Relaxed structures from a DFT study of the aqueous cleavage of the Si-N bond of Si(NH2)2(OH)-NH2 (a cluster model of silicon nitride) by H2F3⁻; 3 further explicit waters

They can include metastable forms and fragments. Learned potentials proposed many of the starting structures.

The reactants' complex (3 F, 15 H, 3 N, 4 O and 1 Si atoms, charge -1, singlet), relaxed in B3LYP-D4 in a continuum of water:
26
pbc="F F F"
N -0.322 1.35 -1.012
Si -1.374 1.046 0.273
N -1.973 2.49 0.915
O -2.484 -0.074 -0.143
N -0.486 0.298 1.689
F 0.281 -2.173 1.088
F 3.166 0.91 0.351
F 1.835 1.738 2.013
O 0.568 -1.204 -2.64
O -1.344 -2.339 -0.937
O 2.229 -1.482 -0.523
H -0.093 0.621 -1.687
H 0.432 2.028 -0.923
H -2.397 2.533 1.839
H -2.348 3.212 0.302
H -2.14 -0.955 -0.482
H -0.18 -0.7 1.484
H -1.053 0.264 2.545
H 2.513 1.328 1.172
H 0.378 0.843 1.912
H 0.923 -1.658 -3.418
H 1.262 -1.3 -1.932
H -0.729 -2.385 -0.151
H -0.758 -2.029 -1.664
H 2.567 -0.614 -0.207
H 1.529 -1.749 0.134

The products' complex (3 F, 15 H, 3 N, 4 O and 1 Si atoms, charge -1, singlet), relaxed in B3LYP-D4 in a continuum of water:
26
pbc="F F F"
N -0.567 -0.856 -0.272
Si 0.971 -1.681 -1.225
N 1.537 -2.251 0.308
O 1.415 -0.234 -1.872
N -1.977 1.311 2.067
F 0.268 2.026 -1.452
F 2.206 -2.497 -2.052
F -0.176 -2.515 -2.074
O 2.554 0.166 1.637
O -2.109 1.143 -1.896
O 0.567 2.036 1.157
H -0.263 -0.193 0.447
H -1.196 -0.331 -0.899
H 2.258 -2.969 0.313
H 0.9 -2.388 1.091
H 0.938 0.622 -1.674
H -2.628 1.328 1.277
H -2.367 1.933 2.779
H -1.206 1.56 -1.784
H -2.015 0.365 2.454
H -2.184 0.953 -2.842
H 1.824 0.809 1.463
H 2.281 -0.654 1.167
H -1.145 -1.559 0.199
H -0.335 1.797 1.512
H 0.45 2.079 0.171

An intermediate (3 F, 15 H, 3 N, 4 O and 1 Si atoms, charge -1, singlet), relaxed in B3LYP-D4 in a continuum of water:
26
pbc="F F F"
N -1.254 -1.575 -0.173
Si 0.568 -1.479 0.221
N 0.785 -0.713 -1.604
O 0.988 -0.042 0.911
N 1.576 -2.771 -0.237
F -2.443 0.76 0.074
F 1.454 2.126 -0.316
F 0.231 -2.175 1.73
O -1.137 1.202 2.302
O -0.781 1.82 -1.686
O 0.283 3.56 1.575
H -1.731 -2.212 0.473
H -1.462 -1.914 -1.118
H 0.192 0.12 -1.773
H 1.752 -0.407 -1.759
H -1.428 1.481 -1.015
H 2.097 -2.833 -1.106
H 1.807 -3.517 0.412
H 0.033 2.047 -1.169
H 1.209 0.784 0.375
H -0.33 0.717 2.026
H -1.719 1.094 1.502
H 0.576 -1.385 -2.35
H -1.746 -0.628 -0.079
H -0.293 2.85 1.932
H 0.772 3.091 0.851

An intermediate (3 F, 15 H, 3 N, 4 O and 1 Si atoms, charge -1, singlet), relaxed in B3LYP-D4 in a continuum of water:
26
pbc="F F F"
N -0.958 0.945 2.239
Si -0.051 -0.316 1.55
N 1.352 0.064 0.408
O -0.361 -1.96 1.664
N -1.192 -0.309 -0.028
F 1.095 2.458 -0.723
F 1.039 -0.348 2.862
F 0.705 -1.325 -1.872
O 1.166 1.039 -3
O 0.156 -3.577 -0.643
O -1.475 2.51 -0.843
H -1.772 1.377 1.816
H -1.704 2.61 -1.779
H 1.326 -0.545 -0.442
H 2.265 -0.042 0.859
H 0.08 -2.39 2.412
H -1.401 0.649 -0.365
H -2.088 -0.769 0.154
H 0.393 -2.787 -1.196
H -0.741 -0.806 -0.818
H 0.992 0.135 -2.638
H 1.164 1.615 -2.198
H 1.293 1.055 0.03
H -0.737 1.328 3.153
H -0.474 2.551 -0.814
H -0.073 -3.164 0.213

An intermediate (3 F, 15 H, 3 N, 4 O and 1 Si atoms, charge -1, singlet), relaxed in B3LYP-D4 in a continuum of water:
26
pbc="F F F"
N 0.743 0.243 1.149
Si -0.411 1.556 1.285
N -1.646 1.651 2.485
O -0.381 2.693 0.035
N -1.648 0.545 0.115
F 0.675 2.492 2.242
F -1.025 -2.33 0.573
F -0.316 -2.66 -1.601
O 2.338 -2.434 -1.727
O 2.118 0.349 -1.294
O -0.368 -0.099 -2.53
H 1.465 0.227 1.868
H 0.368 -0.7 1.038
H -2.499 1.101 2.466
H -1.436 1.992 3.419
H 0.186 3.451 0.233
H -2.543 1.028 0.003
H -1.847 -0.401 0.461
H 2.721 -2.935 -0.992
H -0.706 -2.493 -0.421
H 2.334 -0.601 -1.428
H 1.362 -2.585 -1.66
H -1.255 0.422 -0.833
H 1.664 0.364 -0.405
H -0.411 -1.05 -2.284
H 0.517 0.174 -2.196

An intermediate (3 F, 15 H, 3 N, 4 O and 1 Si atoms, charge -1, singlet), relaxed in B3LYP-D4 in a continuum of water:
26
pbc="F F F"
N 1.738 0.148 0.573
Si 0.346 1.4 1.229
N -0.324 1.483 -0.387
O -0.194 0.095 2.173
N 1.588 2.417 1.846
F -0.888 2.429 1.84
F 0.63 -1.908 -3.089
F 1.049 -2.245 -0.86
O -0.954 -2.274 0.931
O -2.394 -0.42 -0.64
O -2.027 -1.186 -3.281
H 2.406 0.608 -0.054
H 2.287 -0.224 1.353
H 0.277 1.263 -1.181
H -0.847 2.332 -0.598
H -0.94 0.332 2.742
H 2.582 2.29 1.685
H 1.376 3.321 2.258
H 1.38 -0.675 0.059
H -0.239 -2.369 0.261
H -0.674 -1.485 1.449
H 0.829 -2.068 -2.035
H -1.682 0.271 -0.546
H -2.038 -1.169 -0.111
H -2.201 -0.916 -2.347
H -1.085 -1.452 -3.273
